First-principles data

At the PET-OMat-S (machine-learned potential) level, ordered Hf₀.₅Ti₀.₅O₂ (Pc) (-0.8% equibiaxial strain in (001)) shows a wavenumber of the lowest-lying optical phonon at the Brillouin zone centre (negative if imaginary) of 119.5 cm^-1. According to GGA-PBEsol, SrTi2HfO6 (P4/mmm) has a wavenumber of the lowest-lying optical phonon at the Brillouin zone centre (negative if imaginary) of -139.7 cm^-1.